| crystal | symmetry | system | theory | remark | electron effective mass m* [m_0] |
|---|---|---|---|---|---|
| Si₂GeO₆ | #21 | +0.8% uniaxial deformation along [100] | PBE | - | 0.54 |
| ordered Hf₀.₅Ti₀.₅O₂ | #11 | using the HfZrO₄ cell parameters | PBE | doubtful | 3.88 |